DFT results

Within r²SCAN, Sn at the Σ3 (112)[1-10] symmetric tilt grain boundary in bcc Mo (most stable site, one solute atom per 0.73 nm²) is found to have a nearest Mo neighbour distance from the Sn solute of 2.80 angstrom, a Sn solute charge from Bader analysis of -0.24 e and a volume of the Voronoi polyhedron around the Sn solute of 17.0 Å^3.
Sn at the coincidence interface of Mo(110) with O-terminated α-quartz SiO2(0001) (most stable site, one solute atom per 1.19 nm², matched at 17:6 surface cells, rotated by 4.7°, SiO2 strained by -0.9% and -4.3%) was studied in r²SCAN (remark: an idealized interface, with no sites tried inside the SiO2; the partner has distorted), where its nearest Mo neighbour distance from the Sn solute equals 2.75 angstrom, its nearest O neighbour distance from the Sn solute equals 3.10 angstrom, its nearest Si neighbour distance from the Sn solute equals 3.50 angstrom, its Sn solute charge from Bader analysis equals -0.02 e and its volume of the Voronoi polyhedron around the Sn solute equals 17.6 Å^3.